Calculated properties

substitutional hafnium on an ruthenium site in a-Ru₇₂B₂₈, average over sites by PBEsol on r2SCAN geometries (remark: not checked against measurements; a learned potential made the glass; some hops differ from the host atom's; only 1 site gave a value; sites were chosen for an easy hop of the host's atom) => attractive interaction energy with a neighbouring Ru vacancy (negative if repulsive) 0.22 eV
(010)-oriented β-Ga₂O₃ with a hydroxylated surface (terminal OH: 5.8 × 10¹⁴ cm⁻², bridging OH: 5.8 × 10¹⁴ cm⁻²), surface O atom (bonded to Ga, and to Ta of the adsorbate; accepting an H bond from O; 0.4 Å below the adsorbate-free surface's top heavy atom) beside the adsorbed product of the step O-H* + Ta(NMe2)5 → O-Ta(NMe2)4* + HNMe2, coverage 0.73 × 10¹⁴ cm⁻² by PBEsol ΔSCF on r2SCAN+rVV10 geometries (remark: its lab check passed, but had no case like this; the product may have lower forms) => EB(O 1s) (adsorbate-free surface E_vac = 0, calibrated to one experimental line) 534.81 eV, XPS chemical shift of O 1s from the substrate component -0.96 eV
hydroxylated m-HfO₂(1̄11) with terminal and bridging OH coverages of 2.3 and 2.3 nm⁻², C atom (in C9H17N2Zr; bonded to 3 H and N; one of 4 alike) of the adsorbed product of the step O-H* + ZrCp(NMe2)3 → O-Zr(C5H5)(NMe2)2* + HNMe2, coverage 0.76 × 10¹⁴ cm⁻² by HSE06 ΔSCF on r2SCAN+rVV10 geometries (remark: its lab check passed, but had no case like this; the product may have lower forms) => EB(C 1s) (adsorbate-free surface E_vac = 0, calibrated to one experimental line) 290.29 eV
bilayer of GaSe-type GaInSe2 (Se-In-Ga-Se from the bottom) on ZrSe2 in AbC BaaB stacking, site letters run upward, cations lowercase and anions uppercase, layers constrained to equal in-plane lattice constants by optB86b-vdW (remark: not checked against measurements) => energy of the valence band top measured from the vacuum level above -5.616 eV, CB edge position vs. top vacuum level -5.044 eV
zirconium (space group P6₃/mmc), Ga dissolved by RPBE on r2SCAN geometries (remark: the same calculation in r2SCAN missed its lab check on differences between solutes) => equilibrium activation energy for diffusion by the vacancy mechanism, relative to its most stable site 2.83 eV
Mo-doped MgZnO₂ (Pmc2₁) with 3.12% of the Zn sites replaced by Mo (6.6×10²⁰ cm⁻³), ordered alloy, periodic array of neutral dopants, at the undoped r2SCAN lattice, site symmetry 1, no spin-orbit coupling by r2SCAN (remark: not checked against measurements; another form is close in energy, and other methods may prefer it) => projection of the CBM state onto Mo 20 %, energy of the minority-spin conduction band edge relative to the majority-spin edge 0.148 eV
aqueous cleavage of the Ge-H bond of GeH₃-H by OH⁻ with N(CH₃)₄⁺, explicit solvation by 3 extra waters, 1 molar etchant in preassociated form, associative channel by ωB97M-V/C-PCM//B3LYP-D4 (remark: this method missed its lab check; rough, as its top isn't a saddle; ωB97M-V's barriers for Ge and SiGe are far above those from measured etch rates) => Δ‡G at 25 °C (greatest increase from the reactants or any preceding local minimum) 113.2 kJ mol⁻¹, log10 of the per-bond transition state theory rate in s⁻¹ at 25 °C with 1 M preformed etchant complex -7.0
gaseous MoH(EtCp)2(SiH3) by ωB97X-D3(BJ) => electric dipole moment 3.56 D
AlH(Me-amd) adsorbed on Al/Cu-terminated η2-CuAl(001) (axes b < c < a), Me-amd: N,N'-dimethylacetamidinate by rev-vdW-DF2 => aluminum–carbon bond length in the adsorbate 2.52 Å, intra-adsorbate C–C bond length 1.52 Å, aluminum–hydrogen bond length in the adsorbate 1.60 Å
H transfer from adsorbed SiH₃CH₃ to the Si/Ti-terminated C54-TiSi₂(131) surface (unit cell with a < b < c) to give SiH₂CH₃* and H* by rev-vdW-DF2 (remark: not checked against measurements) => reaction energy for separately adsorbed reactants and products -0.59 eV
reactant-side complex (gas-phase protolysis, Ta(NH₂)₃I₂ + NH₃ → Ta(NH₂)₄I + HI), 2S+1 = 1 by ωB97X-D3(BJ) => d(Ta–I) for the bond broken by the reaction 2.79 Å, Mayer bond index of the Ta-I bond that the reaction cleaves 0.88, d(H–N) for the bond broken by the reaction 1.02 Å, Mayer bond index of the H-N bond that the reaction cleaves 0.96, distance between the Ta and N atoms that become bonded in the reaction 2.36 Å, Mayer bond order for the tantalum–nitrogen bond established in the course of the reaction 0.41
gas-phase dissociative electron attachment e⁻ + InMe3(NCMe) → InMe2(NCMe)⁻ (as loosely held pieces) + CH3, NCMe: acetonitrile by CCSD(T)//ωB97X-D3(BJ) (remark: not checked against measurements) => 0 K thermochemical threshold energy 1.46 eV